{"formula": "Cu2AuInTiSe4", "sg": "P-42m", "xc": "PET-OMat-S (machine-learned potential)", "lowest optical phonon at the zone centre (negative if imaginary) [cm⁻¹]": 29.14}
{"formula": "Ag8Ni", "sg": "No. 139", "xc": "PET-OMat-S (machine-learned potential)", "lowest optical phonon at the zone centre (negative if imaginary) [cm⁻¹]": 78.49}
{"formula": "PtAl4Sn", "sg": "No. 123", "xc": "PET-OMat-S (machine-learned potential)", "lowest optical phonon at the zone centre (negative if imaginary) [cm⁻¹]": 63.74}
{"formula": "CoIrGe2", "sg": "No. 4", "xc": "MACE-MPA-0 (machine-learned potential)", "lowest optical phonon at the zone centre (negative if imaginary) [cm⁻¹]": 71.85}
{"formula": "Sr3In2O6", "sg": "No. 139", "xc": "MACE-MPA-0 (machine-learned potential)", "lowest optical phonon at the zone centre (negative if imaginary) [cm⁻¹]": -76.66}
{"formula": "Fe5Pt4Mn", "sg": "No. 123", "xc": "PET-OMat-S (machine-learned potential)", "lowest optical phonon at the zone centre (negative if imaginary) [cm⁻¹]": 45.82}
{"formula": "K2UO4", "sg": "I4/mmm", "xc": "GGA-PBEsol", "lowest optical phonon at the zone centre (negative if imaginary) [cm⁻¹]": 91.99, "mean electronic relative permittivity": 3.847, "long-wavelength refractive index (mean over directions)": 1.961, "birefringence (extraordinary less ordinary index)": -0.277}
{"formula": "MnNi5Ga4", "sg": "No. 123", "xc": "GGA-PBEsol", "lowest optical phonon at the zone centre (negative if imaginary) [cm⁻¹]": 73.41}
{"formula": "La7O5F11", "sg": "No. 5", "xc": "SevenNet-l3i5 (machine-learned potential)", "lowest optical phonon at the zone centre (negative if imaginary) [cm⁻¹]": -30.70}
{"formula": "AgCd2InS4", "sg": "No. 121", "xc": "GGA-PBEsol", "lowest optical phonon at the zone centre (negative if imaginary) [cm⁻¹]": 42.53}
{"formula": "Ta5C6", "sg": "Cmmm", "xc": "PET-MAD-S 1.6 (machine-learned potential)", "lowest optical phonon at the zone centre (negative if imaginary) [cm⁻¹]": 33.05}
{"formula": "IrCo6Ti5", "sg": "No. 65", "xc": "GGA-PBEsol", "lowest optical phonon at the zone centre (negative if imaginary) [cm⁻¹]": 12.81}